| crystal | symmetry | case | theory | remark | result | measured |
|---|---|---|---|---|---|---|
| La2TiFeO6 | #123 | - | PET-OMat-S (machine-learned potential) | - | volume 12 Å³/atom | - |
| MnPTe3 | - | sheet | DFT-PBEsol | - | net magnetic moment 0.3 μB/atom | - |
| LiAlS2 | #156 | - | WC | doubtful | hole mass (harmonic mean over directions) 0.907 m_e | - |
| rock-salt KBr | Fm-3m | at 2 GPa | B3LYP | - | calculated smallest direct gap 6.205 eV | KBr (rock salt, Fm-3m) at ambient pressure: band gap 7.4 eV (mostly low-temperature values) |
| TaPtTe4 | #10 | - | r²SCAN+D3(BJ) | - | formation energy -0.3 eV/atom | - |
| InGaS2 | #123 | - | RPBE | doubtful | mean Fermi velocity 7.347 10⁵ m/s | - |
| TaIrTe4 | #31 | +2% biaxial strain in the (001) plane, other dimensions held | r²SCAN+D3(BJ) | - | calculated band gap 0.0 eV | - |
| AuGaSSe | #187 | - | PBE+D3(BJ) | without LO-TO splitting | highest zone-center phonon frequency 293 cm-1 | - |
| GaAlN2 | #156 | +1% uniaxial strain along [0001] | HSE06@PBE | - | calculated band gap 4.0 eV | - |
| HfTiGe2 | #51 | -1.2% uniaxial strain along [001] | DFT-PBEsol | - | density of states within about 0.2 eV of the Fermi level 0.492 states/eV per atom; uniaxial stress, positive in tension -1.156 GPa | - |
| SrHfSb2Te2 | #99 | -2.25% biaxial strain in the (100) plane | DFT-PBE | - | mean in-plane stress, positive in tension -1.842 GPa | - |
| La2ScAlO6 | #148 | +1% uniaxial strain along [1-100] | DFT-PBE | - | calculated smallest direct gap 4.148 eV | - |
| Bi2FeGaO6 | #146 | - | DFT-HSE06 | - | calculated band gap 3.2 eV | - |
| ZrIr3Si3Ge | #6 | - | PET-MAD-S 1.6 (machine-learned potential) | - | volume 16 Å³/atom | - |
| SnGe3SSe3 | #25 | - | DFT-PBEsol | - | lattice constant a 3.931 Å; lattice constant b 5.636 Å; lattice constant c 8.063 Å; density 5.630 g/cm³; mean distance to the nearest neighbour 2.671 Å; shortest distance from Se to its first shell of neighbours 2.635 Å | - |
| WNb | #74 | - | DFT-PBE | - | density 13.53 g/cm³; mean distance to the nearest neighbour 2.777 Å; lattice constant a 3.230 Å; lattice constant b 4.576 Å; lattice constant c 9.196 Å; mean distance from the Nb site to its 8 nearest neighbours 2.818 Å | - |